LAK run on Ba2FeNbO6 in #123, initial space group Cm (remark: doubtful: it includes the strain energy of another functional's geometry) finished: total energy with respect to the P4/mmm structure = -0.01 meV/atom
PET-OMat-S (machine-learned potential) run on FeAu in R-3m finished: total energy with respect to the P4/mmm structure = 86.50 meV/atom
MACE-MPA-0 (machine-learned potential) run on CrCo in #62 finished: total energy with respect to the P4/mmm structure = 41.08 meV/atom
RPA@r2SCAN run on LaYAl2 in #38 (remark: doubtful: it includes the strain energy of another functional's geometry) finished: total energy with respect to the P4/mmm structure = 15.99 meV/atom
MACE-MPA-0 (machine-learned potential) run on MgPd2Ag in #216 finished: total energy with respect to the P4/mmm structure = 94.95 meV/atom
MEAM (force field) run on CoNi in #221 finished: total energy with respect to the P4/mmm structure = 133.3 meV/atom
LDA run on Sc5In3 in #65 (remark: doubtful: it includes the strain energy of another functional's geometry) finished: total energy with respect to the P4/mmm structure = -7.10 meV/atom
PET-OMat-S (machine-learned potential) run on ThPb in #141 finished: total energy with respect to the P4/mmm structure = 38.15 meV/atom